DFT results

GGA-PBE gives RuOCl2 (Cmmm) a calculated band gap of 0.00 eV. GGA-PBE predicts that SrAl2S4 (strontium thioaluminate) (I-4, tetragonal) has a calculated band gap of 3.87 eV.